Simulation summary

| Formula | Symmetry | Case | Theory | Remark | Result |
|---|---|---|---|---|---|
| Hf2SiN | P6_3/mmc | - | DFT-HSE06 | - | minimum optical phonon frequency ω_min at the Γ point (imaginary modes negative) 69.91 cm⁻¹ |
| molybdenum phosphide | P-6m2 | uniaxial [1-100] strain of +1.6% | PET-MAD-S 1.6 (machine-learned potential) | - | minimum optical phonon frequency ω_min at the Γ point (imaginary modes negative) 339.2 cm⁻¹ |
| Sr2Se3 | I4_1md | 4 GPa | DFT-r2SCAN | - | minimum optical phonon frequency ω_min at the Γ point (imaginary modes negative) 29.27 cm⁻¹ |
| RbYSTe | R3m | using the CsYSTe cell parameters | DFT-r2SCAN | - | minimum optical phonon frequency ω_min at the Γ point (imaginary modes negative) 54.96 cm⁻¹; direction-averaged optical dielectric constant 5.138; long-wavelength refractive index n_∞ averaged over polarisation directions 2.267; birefringence (n_e − n_o) -0.319 |
| CuTaO3 | R-3c | - | SevenNet-l3i5+D3(BJ) (machine-learned potential) | - | minimum optical phonon frequency ω_min at the Γ point (imaginary modes negative) 54.80 cm⁻¹ |
| antimony selenoiodide | P6_3mc | - | PET-OMat-S+D3(BJ) (machine-learned potential) | - | minimum optical phonon frequency ω_min at the Γ point (imaginary modes negative) 20.73 cm⁻¹; directionally averaged lattice thermal conductivity κ_L at 300 K 1.972 W/m·K; κ_L (⊥ c, 300 K) 2.708 W/m·K; c-axis lattice thermal conductivity at 300 K 0.501 W/m·K; isotropic average of the lattice thermal conductivity tensor at 300 K in the absence of isotopic disorder 1.982 W/m·K |
| Hg3PClI2 | Pm | - | DFT-r2SCAN | - | minimum optical phonon frequency ω_min at the Γ point (imaginary modes negative) 23.21 cm⁻¹ |
| GeBi2SeTe3 | R3m | +2.4% biaxial strain in the (11-20) plane | rVV10 | - | minimum optical phonon frequency ω_min at the Γ point (imaginary modes negative) 24.27 cm⁻¹ |
| MoVCu2Ge4 | P4mm | - | DFT-PBEsol | - | minimum optical phonon frequency ω_min at the Γ point (imaginary modes negative) 101.5 cm⁻¹; phonon-limited resistivity along the c axis at 300 K 164.1 μΩ-cm; EPC constant λ 0.683; electron mean free path at 300 K 2.293 nm |
| In4N2PAs | I-4 | - | DFT-r2SCAN | - | minimum optical phonon frequency ω_min at the Γ point (imaginary modes negative) 73.47 cm⁻¹ |
| Ba4Mn4Sn3Ge | I4mm | - | MACE-MPA-0 (machine-learned potential) | not the ground state | minimum optical phonon frequency ω_min at the Γ point (imaginary modes negative) 51.83 cm⁻¹ |
| Mg4Se3O | P-43m | - | DFT (LDA) | - | minimum optical phonon frequency ω_min at the Γ point (imaginary modes negative) 76.49 cm⁻¹ |